Simulation summary

r²SCAN+rVV10 gives Al(111) on TiSi2(010) (C49 structure) an ideal work of separation of 2.66 J m-2, a metal–substrate work of adhesion Wa (not exceeding 2σ_metal) of 2.06 J m-2, a Young's contact angle of 0 degrees and an interfacial separation of 1.91 Å.